First-principles data

Compound	Symmetry	System	Theory	E_vac − E_VBM [eV]
CsLi2BiBr6	R-3	(11-20) surface, 6.9 Å film	GGA-PBEsol	6.6